Calculated properties

formula	case	functional	remark	result
Au monomer at a close-packed step on Nb(110)	-	r2SCAN+rVV10	this method missed its lab check on metal adatoms; the program warned about an electronic state; the slab's magnetism may be an artefact	ΔE_ads at the bottom of the step, from the free atom (negative for exothermic adsorption) -4.885 eV
clean TiN(100) surface	surface Ti atom (bonded to 5 N, and to Si of the adsorbate; level with the adsorbate-free surface's top heavy atom) beside the adsorbed product of the step SiH3(NiPr2) → SiH3* + NiPr2*, coverage 0.86 per nm²	RPBE ΔSCF on r2SCAN+rVV10 geometries	its lab check passed, but had no case like this; its calibration, in a metal, may not carry over; the product may have lower forms	Ti 2p3/2 core-level binding energy relative to E_F (calibrated against one experimental peak) 454.85 eV
diamond(100)-(2×1), with one H on each dimer atom, after adsorbing 15.8 O per nm²	reaction H2O(g) → O(surface) + H2(g), 1.01 nm² cell	RPBE//r2SCAN+rVV10	r2SCAN+rVV10 missed its lab check on metals	average ΔE of reaction over the coverage range from zero to the present coverage 1.17 eV
a-Ga-Zn-O (cation ratio Ga:Zn = 1:2)	Zn atom (bonded to 5 O; 3.92 Å from the defect) at an O vacancy holding one H (charge +1; as H on metal; the missing O was bonded to 1 Ga and 2 Zn; nearest metals Ga at 1.7 Å, Zn at 2.0 Å, Zn at 2.1 Å, Ga at 3.0 Å and Zn at 3.4 Å)	LAK on r2SCAN geometries	such values missed their lab check; a learned potential made the glass	C_Q(⁶⁷Zn) 26.8 MHz